- LaN (P4/nmm): vdW-DF-cx ΔEf -1.46 eV/atom; vs measured: LaN (NaCl type, Fm-3m): formation enthalpy -72 kcal/mol, or -1.56 eV/atom
- ordered PdCd0.5Zn0.5 (I4/mmm): DFT-r2SCAN magnetic moment per atom 0.00 μB/atom
- BaGe2S5 (Fd-3m): an independent-particle absorption spectrum (r2SCAN+rVV10, shifted to HSE06's gap) Δn at 589 nm 0.000
- Ca2OF2 (P-3m1): DFT-r2SCAN ΔEf -3.77 eV/atom
- TlIn5S6 (P21/m): r2SCAN+rVV10 atomic volume 25.1 Å³/atom
- NaCa3Rh3H12 (R-3m): DFT-r2SCAN magnetic moment per atom 0.00 μB/atom
- Nb7MoC8 (Fm-3m): DFT-r2SCAN density 7.85 g/cm3, energy relative to competing phases 40 meV/atom, cohesive energy per atom 7.51 eV/atom, N(EF) 0.34 per eV per atom
- Y2GeI2 (R-3m): r2SCAN+D4 magnetic moment per atom 0.00 μB/atom
- ScRh2Sn (Fm-3m): DFT-r2SCAN magnetic moment per atom 0.18 μB/atom
- LiBeSb (R3m): r2SCAN+rVV10, without spin-orbit coupling CBM effective mass 0.39 m_0
- Ca3Co(CN)3 (P63/m): DFT-r2SCAN density 2.81 g/cm3, energy relative to competing phases -16 meV/atom, cohesive energy per atom 5.54 eV/atom
- BaMg5In2Te (I4/mmm): r2SCAN+rVV10, for the best-conducting or the mean polarisation lowest plasmon energy for the electric field along the most conductive direction or averaged over directions 11.18 eV
- Ca3ErGa2 (Pmn21): DFT-r2SCAN ΔEf -0.43 eV/atom
- demicheleite-(Br) (BiSBr): r2SCAN, averaged at 300 K average effective mass of holes 1.53 m_0
- Li2PbSe2 (P-3m1): DFT-r2SCAN density 5.50 g/cm3, energy relative to competing phases 25 meV/atom, cohesive energy per atom 3.31 eV/atom
- LiCa2IO6 (R-3): DFT-r2SCAN maximum zone-center phonon frequency without the nonanalytic correction 735 cm⁻¹, wavenumber of the most intense Raman band in the 700–1400 cm⁻¹ region 735 cm⁻¹, absolute Raman efficiency of the dominant line in the 700–1400 cm⁻¹ window 404.3 10⁻⁹ per cm and steradian, Raman efficiency summed over all non-longitudinal modes between 700 and 1400 cm⁻¹ 404.3 10⁻⁹ per cm and steradian, area of the most intense Raman band in the 700–1400 cm⁻¹ range as a percentage of the full-spectrum area 65 %